formula  space group  case  theory  remark  result  experimental value
tetragonal V4AlSn  No. 97  same cell size and shape as Ta4AlSn  DFT (r2SCAN)  -  average DOS within approximately ±0.2 eV of the Fermi level 0.814 states/eV per atom; Hill-averaged shear modulus GH 37.43 GPa; Hill-averaged Young's modulus 92.40 GPa; elastic stiffness constant C11 96.62 GPa; elastic stiffness constant C12 22.50 GPa; elastic stiffness constant C13 29.87 GPa  -
orthorhombic CoCu5Pd3  No. 44  under 5 GPa  DFT (LDA)  -  average DOS within approximately ±0.2 eV of the Fermi level 0.941 states/eV per atom; DOS spin polarization near EF -66.22 %; largest local spin magnetic moment μ_spin 1.677 Bohr magnetons  -
Zr3Ga5  Pmmm  -  DFT (r2SCAN)  -  average DOS within approximately ±0.2 eV of the Fermi level 0.462 states/eV per atom  -
tetragonal MoRh3Al2  No. 123  -  DFT (r2SCAN)  doubtful: the average over energy may be far from the value at the Fermi level itself, and can even change the other way  average DOS within approximately ±0.2 eV of the Fermi level 0.348 states/eV per atom  -
trigonal Ge2Al2S5  No. 164  -  DFT (LDA)  -  average DOS within approximately ±0.2 eV of the Fermi level 0.057 states/eV per atom  -
rhombohedral Rh3Pd2  No. 166  -  DFT-PBEsol  -  average DOS within approximately ±0.2 eV of the Fermi level 1.472 states/eV per atom  -
cubic MnCo2Sn  No. 225  -  DFT (LDA)  -  average DOS within approximately ±0.2 eV of the Fermi level 0.349 states/eV per atom; average Fermi velocity 5.092 10⁵ m/s; DOS spin polarization near EF 76.69 %; largest local spin magnetic moment μ_spin 3.104 Bohr magnetons  ordered moment = 4 μB (L2_1, for Mn)
Ru2NiAl  Fm-3m  +1% biaxial strain in the (001) plane, other dimensions held  DFT (LDA)  -  average DOS within approximately ±0.2 eV of the Fermi level 1.173 states/eV per atom; average Fermi velocity 2.682 10⁵ m/s  -
rhombohedral Ba2PtCu  No. 160  (0001) biaxial strain, ε∥ = -2.25%, ε⊥ = 0  DFT (LDA)  -  average DOS within approximately ±0.2 eV of the Fermi level 0.986 states/eV per atom; average Fermi velocity 2.688 10⁵ m/s; energy relative to the unstrained structure 9.501 meV/atom; average in-plane stress (tensile positive) -2.065 GPa  -
tetragonal VCuCd2  No. 123  -  DFT (r2SCAN)  not the ground state  average DOS within approximately ±0.2 eV of the Fermi level 0.523 states/eV per atom; average Fermi velocity 4.984 10⁵ m/s; DOS spin polarization near EF 10.12 %; largest local spin magnetic moment μ_spin 2.525 Bohr magnetons  -
Mg5La  P4/mmm  -  optPBE-vdW  -  average DOS within approximately ±0.2 eV of the Fermi level 0.531 states/eV per atom  -
tetragonal Ti4CoHg3  No. 123  -  HSE12  -  average DOS within approximately ±0.2 eV of the Fermi level 0.302 states/eV per atom; DOS spin polarization near EF 36.56 %; largest local spin magnetic moment μ_spin 1.911 Bohr magnetons  -